Calculated properties

| Crystal | Space group | Case | Method | Remark | Result |
|---|---|---|---|---|---|
| Al2NiO4 | I41/amd, no. 141 | Mo dopant on an Al site, substitution level 1/8 | PBEsol | doubtful | DOS near EF (about ±0.4 eV) 0.374 states/eV per atom; near-EF spin polarization -99.72 %; net μ_spin per cell 5 Bohr magnetons; max. atomic spin moment ms 1.443 Bohr magnetons |
| CuZrSiP | P4/nmm, no. 129 | neutral Zr monovacancy, supercell of 32 atoms | r²SCAN+rVV10 | - | DOS near EF (about ±0.4 eV) 0.263 states/eV per atom |
| Ir3HfCa2 | P63/mmc, no. 194 | neutral antisite Hf on the Ir sublattice, supercell of 36 atoms | HSE12 | - | DOS near EF (about ±0.4 eV) 0.409 states/eV per atom |
| Cu3AsS4 | P-43m | Ag substituting for As, 1 in 4 | HSE06 | - | DOS near EF (about ±0.4 eV) 0.329 states/eV per atom |